DFT results

| formula | case | method | remark | result |
|---|---|---|---|---|
| oxygen vacancy in amorphous indium–tantalum oxide (In:Ta atomic ratio 5:1) | Fermi level at the conduction band minimum, against ½O2 | DD-PBE0 | a learned potential made the glass; not checked against measurements; single trapped electrons weren't searched, and may be lower in hybrids | formation energy spread (1σ) over sites at charge +2 0.82 eV |
| α-cristobalite SiO$_2$ (101) with silanol number α$_{OH}$ = 4.9 nm⁻² (single silanols) | N atom (in a molecule with no bond to the surface; bonded to 2 C and Mo; one of 4 alike) of intact adsorbed Mo(NMe2)4, coverage 0.61 per nm² | r2SCAN+rVV10 | - | N–C bond length 1.45 angstrom; N–Mo bond length 1.93 angstrom; height z (z = 0 at the top heavy atom of the adsorbate-free surface) 2.6 angstrom |
| non-crystalline Si$_3$N$_4$ with 4.3 F and 4.3 NH terminations per nm² | W atom (bonded to 6 F, and to N of the surface) of intact adsorbed WF6, coverage 0.86 per nm² | r2SCAN+rVV10 | one small patch, and a learned potential made the glass; the surface is metastable, as it has a lower form; at best metastable, as a reacted form is lower | W-F bond length (min) 1.85 angstrom; max. W-F bond distance 1.90 angstrom; r(W_ads–N_surf) 2.28 angstrom; height z (z = 0 at the top heavy atom of the adsorbate-free surface) 1.2 angstrom |
| amorphous Ga-Zn oxide (Ga:Zn = 1:1) | O atom (bonded to 2 Ga and 1 Zn; 3.20 Å from the defect) at an O vacancy (charge 0; the missing O was bonded to 1 Ga and 3 Zn; nearest metals Zn at 1.6 Å, Zn at 1.6 Å, Zn at 1.9 Å, Ga at 2.2 Å and Ga at 3.2 Å) | r²SCAN | such values missed their lab check; a learned potential made the glass | ¹⁷O C_Q 5.53 MHz; quadrupolar asymmetry parameter η$_Q$ 0.16 |